DFT results

We ran optB88-vdW on rev-vdW-DF2 geometries on an ordered monolayer of the sulfonic acid C8H18O3S (R-SO3H → RSO3* + H*, R = octyl, H* on a surface anion) on adsorbate-free AlN(101̄0) (surface density 2.59 molecules per nm², 2 in each cell) (remark: not checked against measurements) and found that its average reaction energy per adsorbate (uncoated surface and gas as reference, negative = favourable) is -5.87 eV.
We ran optB88-vdW on rev-vdW-DF2 geometries on an ordered monolayer of the sulfonic acid C8H18O3S (R-SO3H → RSO3* + H*, R = octyl, H* on a surface anion) on bare GaN(10-10) (4.06 molecules per nm², 2 per cell) (remark: not checked against measurements) and found that its average reaction energy per adsorbate (uncoated surface and gas as reference, negative = favourable) is -4.46 eV.
When an ordered monolayer of the phosphonic acid C6H7O3P (R-PO(OH)2 → RPO3H* + H*, R = phenyl, H* on a surface anion) on clean wurtzite ZnO(101̄0) (surface density 2.39 molecules per nm², 2 in each cell) is calculated with r2SCAN+rVV10 on rev-vdW-DF2 geometries (remark: not checked against measurements; protons moved, so the layer isn't quite the equation's product), the average reaction energy per adsorbate (uncoated surface and gas as reference, negative = favourable) is -3.86 eV.
We ran r2SCAN+rVV10 on rev-vdW-DF2 geometries on an ordered monolayer of the thiol C10H5F17S (R-SH → RS* + ½ H2, R = 1H,1H,2H,2H-perfluorodecyl) on adsorbate-free Rh(111) surface (surface density 2.68 molecules per nm², 1 in each cell) (remark: not checked against measurements) and found that its average reaction energy per adsorbate (uncoated surface and gas as reference, negative = favourable) is -3.01 eV and its work function Φ of the uncoated substrate is 5.24 eV.
We ran rev-vdW-DF2 on an ordered monolayer of the carboxylic acid C8H8O2 (R-COOH → RCOO* + ½ H2, R = benzyl) on adsorbate-free Co(0001) surface (surface density 4.76 molecules per nm², 2 in each cell) (remark: not checked against measurements) and found that its average reaction energy per adsorbate (uncoated surface and gas as reference, negative = favourable) is -1.40 eV, its area-normalized reaction energy with respect to the uncoated substrate and the vapor (negative values favorable) is -6.6 eV/nm² and its work function Φ of the uncoated substrate is 5.23 eV.
We ran optB88-vdW on rev-vdW-DF2 geometries on an ordered monolayer of the amine C8H19N (R-NH2 → RNH2*, R = octyl) on adsorbate-free ZrN(100) (surface density 4.77 molecules per nm², 1 in each cell) (remark: not checked against measurements) and found that its average reaction energy per adsorbate (uncoated surface and gas as reference, negative = favourable) is -1.82 eV.
When an ordered monolayer of the alcohol C10H5F17O (R-OH → RO* + H*, R = 1H,1H,2H,2H-perfluorodecyl, H* on a surface anion) on clean α-Al₂O₃(11̄02) surface (surface density 3.08 molecules per nm², 3 in each cell) is calculated with rev-vdW-DF2 (remark: not checked against measurements), the average reaction energy per adsorbate (uncoated surface and gas as reference, negative = favourable) is -2.40 eV and the area-normalized reaction energy with respect to the uncoated substrate and the vapor (negative values favorable) is -7.4 eV/nm².
When an ordered monolayer of the carboxylic acid C7H6O2 (R-COOH → RCOO* + ½ H2, R = phenyl) on adsorbate-free Cu(110) surface (surface density 4.46 molecules per nm², 2 in each cell) is calculated with r2SCAN+rVV10 on rev-vdW-DF2 geometries (remark: not checked against measurements; a thicker slab binds a little more weakly), the average reaction energy per adsorbate (uncoated surface and gas as reference, negative = favourable) is -1.81 eV.
When an ordered monolayer of the alkyne C20H38 (R-C≡CH → RCC* + ½ H2, R = octadecyl) on bare Ni(111) (3.85 molecules per nm², 1 per cell) is calculated with r2SCAN+rVV10 on rev-vdW-DF2 geometries (remark: not checked against measurements), the average reaction energy per adsorbate (uncoated surface and gas as reference, negative = favourable) is -3.41 eV and the work function Φ of the uncoated substrate is 5.00 eV.
We ran r2SCAN+rVV10 on rev-vdW-DF2 geometries on an ordered monolayer of the phosphonic acid C10H6F17O3P (R-PO(OH)2 → RPO3H* + H*, R = 1H,1H,2H,2H-perfluorodecyl, H* on a surface anion) on bare tetragonal SrTiO3(001), SrO-ended (surface density 2.2 molecules per nm², 2 in each cell) (remark: not checked against measurements; protons moved, so the layer isn't quite the equation's product; includes a rearrangement of the surface) and found that its average reaction energy per adsorbate (uncoated surface and gas as reference, negative = favourable) is -4.42 eV.
When an ordered monolayer of the alcohol C4H10O (R-OH → RO* + ½ H2, R = butyl) on adsorbate-free Au(111) surface (surface density 3.92 molecules per nm², 2 in each cell) is calculated with r2SCAN+rVV10 on rev-vdW-DF2 geometries (remark: not checked against measurements; without the herringbone reconstruction), the average reaction energy per adsorbate (uncoated surface and gas as reference, negative = favourable) is 0.53 eV and the work function Φ of the uncoated substrate is 5.30 eV.